{"formula": "monoclinic Ir7CoRu4", "sg": "C2", "xc": "r2SCAN+rVV10", "density of states within about 0.4 eV of the Fermi level [states/eV per atom]": 0.938}
{"formula": "trigonal Mo4W3Nb2 (11-20)", "sg": "P-3m1", "case": "4.5 Å film", "xc": "HSE06", "work function [eV]": 4.41}
{"formula": "orthorhombic LuGdO3 (001)", "sg": "Pnma", "case": "8.4 Å film", "xc": "PBEsol", "largest spin moment on one atom [μB]": 6.867}
{"formula": "rhombohedral GeHfO3 (11-20)", "sg": "R3m", "case": "11.5 Å film", "xc": "PBEsol", "electron affinity [eV]": 2.73}
{"formula": "orthorhombic Al6P2As3Sb", "sg": "Pmm2", "case": "neutral aluminum-site vacancy (site 2 of 6), 24-atom cell", "xc": "HSEsol", "remark": "doubtful: the moment doesn't fit the electron count, so bands are partly filled on this k-mesh", "theoretical widest gap near the Fermi level [eV]": 1.025, "theoretical gap between filled and empty levels [eV]": 0.000, "net spin moment of the cell [μB]": 0.750, "largest spin moment on one atom [μB]": 0.127}
{"formula": "rhombohedral Sb2Se2Te", "sg": "R3m", "case": "substitutional rhenium impurity at the antimony site (next to 6 Se), 7.14% Re", "xc": "HSE06", "net spin moment of the cell [μB]": 2, "largest spin moment on one atom [μB]": 1.720}
{"formula": "AgCd2GaS4", "sg": "Pmn21", "case": "C substituting for S (site 1 of 3), 1 in 16", "xc": "r2SCAN+rVV10", "theoretical widest gap near the Fermi level [eV]": 0.599, "theoretical gap between filled and empty levels [eV]": 0.390, "expt.": "undoped AgCd2GaS4 (orthorhombic, Pmn21): optical gap 2.15 eV (300 K)"}
{"formula": "tetragonal CuAg4La5 (101)", "sg": "P4/mmm", "case": "7.2 Å film", "xc": "r²SCAN", "surface energy [J/m2]": 0.93}
{"formula": "La5Ga4Al", "sg": "P4/mmm", "xc": "PBEsol", "volume [Å³/atom]": 25.7}
{"formula": "Ti2Mo2SeTe7", "sg": "P3m1", "case": "Bi substituting for Te (site 2 of 7), 1 in 21", "xc": "optB88-vdW", "density of states within about 0.4 eV of the Fermi level [states/eV per atom]": 0.449}
{"formula": "monoclinic Pt6Y2Si (100)", "sg": "C2/m", "case": "9.3 Å film", "xc": "vdW-DF3-opt1", "remark": "doubtful: it includes the strain energy of another functional's geometry", "surface energy [J/m2]": 1.86}
{"formula": "trigonal Nb2TaSiC4", "sg": "P3m1", "case": "neutral antisite tantalum on the silicon sublattice, 32-atom cell", "xc": "r²SCAN", "mean outward shift of the defect site's first shell of neighbours [Å]": 0.109, "largest shift of a host atom [Å]": 0.190}